tetragonal Pd7Al (space group I4/mmm, no. 139) was studied in PET-OMAD-S (machine-learned potential), where its bulk modulus equals 187 GPa.
HfTiCo2Ge4 (space group P4mm) was studied in MACE-MPA-0 (machine-learned potential), where its bulk modulus equals 129 GPa.
Within PBEsol, cubic VAu3 (space group Pm-3m, no. 221) (keeping the VPt3 lattice) is found to have a bulk modulus of 319 GPa.
Within HSE06, cubic CsTaCl6 (space group F-43m, no. 216) is found to have a bulk modulus of 4 GPa.
Within PET-OMat-S+D3(BJ) (machine-learned potential), rhombohedral Bi2S2Se (space group R-3m, no. 166) is found to have a bulk modulus of 38 GPa.
tetragonal Nb4Ga4BiSb3 (space group I4mm, no. 107) was studied in PET-OMat-S (machine-learned potential), where its bulk modulus equals 110 GPa.
Within rev-vdW-DF2, trigonal TlInBiH (space group P3m1, no. 156) is found to have a bulk modulus of 25 GPa.
Within MACE-MPA-0 (machine-learned potential), cubic TiCo4Pt (space group F-43m, no. 216) is found to have a bulk modulus of 205 GPa.
Within HSE06, hexagonal LiAl2B6 (space group P6/mmm, no. 191) is found to have a bulk modulus of 184 GPa.
Within MACE-MPA-0 (machine-learned potential), rhombohedral TiBi2AlO6 (space group R3, no. 146) is found to have a bulk modulus of 114 GPa.
Within PBEsol, tetragonal NbMoCo6 (space group P4/mmm, no. 123) is found to have a bulk modulus of 254 GPa.
Within PBEsol, orthorhombic Co4PdFe (space group Pmm2, no. 25) is found to have a bulk modulus of 220 GPa.